First-principles data

At the PBEsol+D3(BJ) level, the (010) facet of Na2AgCl3 in Immm, orthorhombic (slab thickness = 11.1 Å) shows an ionization potential of 5.50 eV.
According to PET-OMat-S (machine-learned potential), Y4CoIrPd in P2/m has a formation energy of -0.57 eV atom⁻¹.